Calculated properties

ordered ScTe₀.₅Se₀.₅(112̄0) slab in P6̄m2, #187, t_film = 7.7 Å / r²SCAN / density of electronic states g(E) within roughly 0.2 eV on either side of the Fermi level 0.756 states/eV per atom